First-principles data

Within r2SCAN+rVV10, SnGe3Se4 [Cm, #8] is found to have a formation energy of -0.2 eV per atom. Within DFT-LDA, PbSn5Se6 [C2/m] (remark: doubtful: it includes the strain energy of another functional's geometry) is found to have a formation energy of -0.4 eV per atom. Ti4ZnC2P [P-6m2, #187] was studied in r2SCAN meta-GGA, where its formation energy equals -0.9 eV per atom. Within r2SCAN meta-GGA, SrYAuSeTe2 [Cmcm] is found to have a formation energy of -1.5 eV per atom. Within r2SCAN+D3(BJ), Hf2Zr2Se4STe3 [Pm, #6] is found to have a formation energy of -1.4 eV per atom. hafnium zirconium antimonide (HfZrSb) [C2/c, #15] was studied in optPBE-vdW, where its formation energy equals -0.5 eV per atom. Within PET-MAD-S 1.6 (machine-learned potential), the Ta-W-Mo compound Ta4W2Mo3 [P-3m1, #164] is found to have a formation energy of -0.1 eV per atom. In3Al2As2Sb3 [R3m] was studied in SCAN (remark: doubtful: it includes the strain energy of another functional's geometry), where its formation energy equals -0.2 eV per atom.